DFT results

copper vacancy on the (20$\bar{1}$)-oriented surface of C2/m-structured CuAl with both Al and Cu in the terminating layer, ideal cut, cell with β = 125° by RPBE (remark: not checked against measurements; a lower form of the defect may exist; another, rearranged cut of this plane is lower; this ideal face wouldn't be stable in equilibrium) → E$_{f}$,eff (300 °C, stoichiometric bulk reference) 0.25 eV